Simulation summary

A Ga atom (neighbours O at 1.80, 1.81 and 1.86 Å; H at 1.67 Å; nearest metal Zn at 3.05 Å; 1.67 Å from the defect) at an O vacancy holding two H (charge +2; as one H on metal and a hydroxyl; the missing O was bonded to 2 In, 1 Ga and 1 Zn; nearest metals Ga at 1.9 Å, Zn at 2.1 Å, In at 2.3 Å, In at 2.5 Å and Zn at 3.3 Å) in amorphous InGaZnO$_{4}$ generated with a cooling rate of 3 K/ps was studied in r²SCAN (remark: such values missed their lab check; a learned potential made the glass; the sign means little, as η is near 1), where its quadrupole coupling C_Q of ⁷¹Ga equals 14.3 MHz and its field-gradient asymmetry η equals 0.94.
A Ga atom (bonded to 4 O; 3.39 Å from the defect) at interstitial H (charge +1; as a hydroxyl; nearest metals Ga at 2.4 Å, Ga at 2.6 Å, Ga at 2.6 Å, Ga at 3.1 Å and Ga at 3.4 Å) in amorphous Ga2O3 was studied in r²SCAN (remark: such values missed their lab check; a learned potential made the glass; includes a lasting rearrangement of the glass), where its quadrupole coupling C_Q of ⁷¹Ga equals 27.3 MHz and its field-gradient asymmetry η equals 0.22.
A Ga atom (neighbours O at 1.83, 1.83, 1.83 and 1.89 Å; nearest metal Zn at 2.82 Å; 3.97 Å from the defect) at interstitial H (charge +1; as a hydroxyl; nearest metals Zn at 2.2 Å, Zn at 2.4 Å, Ga at 2.4 Å, Zn at 2.5 Å and Zn at 2.5 Å) in amorphous oxide with a metal composition of In:Ga:Zn = 1:3:2 was studied in r²SCAN (remark: such values missed their lab check; a learned potential made the glass), where its quadrupole coupling C_Q of ⁷¹Ga equals 10.3 MHz and its field-gradient asymmetry η equals 0.39.